Calculated properties

According to r2SCAN, LiNbVF6 (P42nm) has a largest atomic magnetic moment of 1.92 μ_B, a volume magnetization μ0M of 0.00 T and a min(E_non-FM) − EFM of -53 meV per magnetic atom.
According to r2SCAN, NaBaGaH6 (F-43m) has a net magnetic moment μ of 0.00 μB per atom.
At the PBE level, NaAuI4 (F222) shows a volumetric mass density of 2.00 g cm⁻³, an energy above the convex hull of competing phases of 47 meV/atom and a crystal binding energy relative to isolated atoms of 1.99 eV per atom.
At the r2SCAN level, CeMn2 (Fd-3m) shows a transport spin polarization for the optimal current direction of 21 %, a largest altermagnetic splitting between spin-up and spin-down bands of 0.78 eV, an average altermagnetic spin splitting of 0.104 eV and a stabilization energy of the best altermagnetic state over the best non-altermagnetic state of 53.8 meV per magnetic atom.
According to GW (G0W0@r²SCAN), MgS2O7 (P-1) has a theoretical band gap Eg of 10.03 eV.
At the r2SCAN level, Rb2YInF6 (C2/c) shows a ΔHf of -3.30 eV per atom.
At the r²SCAN+rVV10 fit to orders, Monte Carlo level, CrSCl (Pmma) (transition: Néel) shows a Néel temperature from energy mapping of 284 K.
At the HSE06 level, LuCu2ScS4 (Pm) shows a theoretical band gap Eg of 2.00 eV.
According to r²SCAN+rVV10, RbAu2PS4 (I222) has a ΔHf of -0.51 eV per atom.
At the PBE level, Sr2HfZrO6 (I4/m) shows a cell volume per atom of 14.1 Å³/atom.
At the r²SCAN+U level, CoMoF6 (R-3) shows a largest atomic magnetic moment of 2.65 μ_B, a volume magnetization μ0M of 0.11 T and a min(E_non-FM) − EFM of -22 meV per magnetic atom.
According to r²SCAN+U, CaLa2FeO6 (C2/m) has a transport spin polarization for the optimal current direction of 0.0 %, a largest altermagnetic splitting between spin-up and spin-down bands of 0.00 eV and an average altermagnetic spin splitting of 0.000 eV.